Calculated properties

corundum-type In2O3 (space group No. 167); PBEsol; structural energy difference relative to the Ia-3 form 24.74 meV/atom